{"compound": "CaCdZn₂F₈(112) slab", "space_group": "No. 82", "method": "r²SCAN", "surface energy per unit area [J m-2]": 0.6}
{"compound": "ZrNiGe", "space_group": "Pnma", "system": "(210) surface, no spin", "method": "r²SCAN", "surface energy per unit area [J m-2]": 1.8}